Computed values

* MgZrFe₄ (F-43m): r²SCAN site moments (Mg) -0.18 μB, site moments (Zr) -0.77 μB, site moments (Fe) 2.51 μB